Compound; Space group; Case; Method; Remark; Result
CsCl-type NiAl; -; Ir-on-Ni substitution; GGA-PBEsol; not checked against measurements; "defect relaxation volume 4.3 Å3; strain derivative of the formation energy under tensile biaxial strain in the (001) plane -32 meV/%; dE_f/dε (uniaxial stress ∥ [100], tensile ε > 0) -10 meV/%"
HfO2; Pca21; interstitial Ca, in the lowest form on its migration path; r²SCAN; "depends on the cell's size; a rival form or path lies close; not checked against measurements"; "V_rel (q = +2, EF = VBM) 20.1 Å3; Ω_rel for q = +2 with EF at the conduction-band minimum 23.7 Å3"
cubic Co1 Si1; No. 198; interstitial S atom; r²SCAN; a host atom left its site as it relaxed; "defect relaxation volume (216-site supercell) 23.2 Å3; shortest defect–Co distance 1.94 Å; QTAIM charge of the S defect atom -1.40 e"
Si; -; interstitial B atom, ground-state configuration along the migration path; HSE; "a rival form or path lies close; the same calculation in r2SCAN missed its lab check"; "V_rel (q = +1, EF = VBM) -3.2 Å3; Ω_rel for q = +1 with EF at the conduction-band minimum -6.1 Å3"
Al2Y; Fd-3m; interstitial Y, in an open site, not as a dumbbell, lowest such form found; r²SCAN; -; "defect relaxation volume (96-site supercell) 34.5 Å3; Bader net charge of the yttrium interstitial 0.55 e"
wurtzite ZnO; P63mc; As on O's site, in its lowest form at each charge; HSE; not checked against measurements; "relaxation volume in charge state 0 16.6 Å3; rate of change of formation energy with (001) in-plane biaxial tensile strain at charge 0 -126 meV/%; strain derivative of the defect formation energy for uniaxial stress along [100] (tensile strain positive), charge state 0, minimum over defect orientations -59 meV/%; maximum ∂E_form/∂ε over orientations, uniaxial tension along [100] with lateral relaxation, charge state 0 -24 meV/%"
rock salt TaC; No. 225; Cl-on-C substitution; RPBE; not checked against measurements; "defect relaxation volume 12.7 Å3; strain derivative of the formation energy under tensile biaxial strain in the (001) plane -403 meV/%; dE_f/dε (uniaxial stress ∥ [100], tensile ε > 0) -171 meV/%"
alpha-MoSi2; -; Sb-on-Si substitution; r²SCAN; not checked against measurements; "defect relaxation volume 9.7 Å3; strain derivative of the formation energy under tensile biaxial strain in the (001) plane -226 meV/%; dE_f/dε (uniaxial stress ∥ [100], tensile ε > 0) -86 meV/%"
hexagonal Al3 Y1; No. 194; Al antisite on the Y site; r²SCAN; -; "defect relaxation volume (96-site supercell) -10.3 Å3; QTAIM charge of the Al antisite atom 0.19 e"
cubic Al3 Sc1; No. 221; Zr-on-Al substitution; r²SCAN; -; "defect relaxation volume (216-site supercell) 14.0 Å3; shortest defect–Al distance 2.89 Å; QTAIM charge of the Zr defect atom 0.51 e"
A-La2O3; -; Hf-on-La substitution next to a La monovacancy, ground-state configuration along the migration path; GGA-PBEsol; "a rival form or path lies close; not checked against measurements"; "V_rel (q = -2, EF = VBM) -1.6 Å3; Ω_rel for q = -2 with EF at the conduction-band minimum -2.3 Å3"
Al1 N1; -; Mg-on-Al substitution next to an interstitial H atom, most stable geometry for each charge state; DD-r2SCAN; "the pair may not be bound; not checked against measurements"; "V_rel (q = -2, EF = VBM) 9.3 Å3; Ω_rel for q = -2 with EF at the conduction-band minimum -4.7 Å3; gradient of formation energy against tensile biaxial strain, (001) plane, charge -2, p-type limit (EF at VBM) -375 meV/%; strain derivative of the defect formation energy for uniaxial stress along [100] (tensile strain positive), charge state -2, EF at the VBM, minimum over defect orientations -138 meV/%; maximum strain derivative of the defect formation energy over orientations, uniaxial tension along [100], charge state -2, Fermi level at the VBM -131 meV/%"